DFT results

cyclo[CH(CH2CH3)CH2CH2CH2CH2] adsorbed on Al-terminated NiAl(100) by detailed balance with unit sticking on optB88-vdW//rev-vdW-DF2 (remark: the same calculation in rev-vdW-DF2 missed its lab check on binding energies) -> log10(k_d/s⁻¹) for desorption at 200 °C 9.8, log10(k_d/s⁻¹) for desorption at 300 °C 10.9, log10(k_d/s⁻¹) for desorption at 400 °C 11.7